Task: estimate the SevenNet-l3i5 (machine-learned potential) result for Gd2SSe [R-3m, #166].
Answer: energy of formation -1.98 eV per atom